Calculated properties

monoclinic Bi6 Ni1 Rh1 in No. 12
functional: r2SCAN
density: 10.47 g/cm³
energy above the convex hull of competing phases: 21 meV/atom
E_coh: 3.04 eV atom⁻¹
density of states at the Fermi level: 0.41 per eV per atom

rhombohedral Ba2 Br1 Cu1 O2 in No. 166
functional: r²SCAN+rVV10
net spin moment: 0.00 Bohr magnetons per atom

tetragonal Co1 K1 O2 in No. 122, transition: Néel
functional: r²SCAN+U fit to orders, Monte Carlo
T_N from exchange constants fitted to spin-configuration energies: 680 K

orthorhombic bismuth(III) chloride in No. 63
functional: r²SCAN+rVV10
electron DOS mass: 0.67 m₀
electron effective mass in the lightest direction: 0.35 m₀
m*_e along the heaviest axis: 1.76 m₀
splitting between the lowest and next conduction bands at the conduction band minimum: 1.07 eV
valence-band DOS effective mass: 8.06 m₀
lowest hole effective mass in any crystal direction: 1.36 m₀